According to DFT-HSE06, a (100) surface slab of Cu8Al (~8 Å thick ({110} of the parent cubic lattice), outermost Cu replaced by Ag) has a workfunction of 4.09 eV.